Computed values

TiTaNbC<sub>3</sub> (#107), neutral vacant Ti site (Va<sub>Ti</sub>), supercell of 30 atoms | revTPSS | density of electronic states g(E) within roughly 0.4 eV on either side of the Fermi level: 0.278 states/eV per atom
Si<sub>2</sub>CGe (#115) | TPSS | density of electronic states g(E) within roughly 0.4 eV on either side of the Fermi level: 0.104 states/eV per atom